Compound	Symmetry	Case	Functional	Remark	Result	measured
CuI2	P42/nmc	-	r2SCAN+D3(BJ)	-	mass per unit volume 5.488 g/cm^3; mean nearest-neighbour (NN) spacing 2.535 angstrom; unit cell dimension a 3.960 angstrom; cell parameter along the c axis 12.25 angstrom; average distance from the Cu site to its 4 nearest neighbors 2.535 angstrom	-
SnC3O8	C2	-	SevenNet-0 (machine-learned potential)	-	K_0 87 GPa	-
Ta4C	Pm-3m	-	MACE-MPA-0 (machine-learned potential)	-	lowest ω_opt(Γ) (< 0 if imaginary) 74.22 cm⁻¹	-
Fe3AlH	Pm-3m	-	PBEsol	-	K_0 201 GPa	-
WTiMo2Se8	Pmm2	-	rev-vdW-DF2	-	atomic volume 21 Å^3/atom	-
Co4HfZrSi4	C2/m	-1% uniaxial strain along [100]	PBEsol	-	unit cell dimension a 10.17 angstrom; cell parameter along the b axis 3.716 angstrom; cell parameter along the c axis 7.417 angstrom; mass per unit volume 7.840 g/cm^3; mean nearest-neighbour (NN) spacing 2.345 angstrom; shortest Co–neighbor distance in the first coordination shell 2.216 angstrom	-
Pb2TiNbO6	P4/mmm	-	PBEsol	-	electronic DOS in a window of about ±0.2 eV centered on the Fermi energy 0.239 states/eV per atom	-
HfSnS2Se2	P3m1	+1% biaxial strain in the (0001) plane	GW (G0W0@PBE)	-	computed minimum direct energy gap 1.472 eV	-
GeScSbTe4	I-4m2	-	PET-OMat-S (machine-learned potential)	without LO-TO splitting	highest-frequency Γ mode without LO–TO splitting 221 cm⁻¹	-
LiAlCo4Se8	F-43m	-	PET-OMat-S (machine-learned potential)	-	K_0 71 GPa	-
LaZn2GaAs	P4/nmm	-	PBE	-	atomic volume 21 Å^3/atom	-
HfWMo2N4	P3m1	-	MACE-MPA-0 (machine-learned potential)	-	modulus of rigidity (Hill average) 159.8 GPa; Young's modulus E in the Hill approximation 414.6 GPa; elastic stiffness constant C11 513.7 GPa; elastic stiffness constant C12 231.4 GPa; elastic stiffness constant C13 230.8 GPa; elastic stiffness constant C33 679.0 GPa	-
GeSc2Se2Te2	Pmm2	+1.5% biaxial strain in the (010) plane	SevenNet-0 (machine-learned potential)	-	atomic volume 27 Å^3/atom	-
Cd3Zn3S4Se2	P3m1	-2% biaxial strain in the (0001) plane	PBE	-	electron band mass 0.11 m0	-
BaSrZr2Se6	P-6m2	-	PBE	-	lowest ω_opt(Γ) (< 0 if imaginary) -66.55 cm⁻¹	-
cinnabar-phase cadmium(II) telluride	-	-	B3LYP	-	computed bandgap 1.0 eV	CdTe (cubic, F-43m): band gap = 1.45 eV